DFT results

DFT-r2SCAN predicts that BaPdSn<sub>2</sub> in No. 166 has an intrinsic resistivity at 300 K of 23.7 μΩ-cm. DFT-r2SCAN predicts that NbMo<sub>3</sub> in No. 131 has an intrinsic resistivity at 300 K of 34.9 μΩ-cm.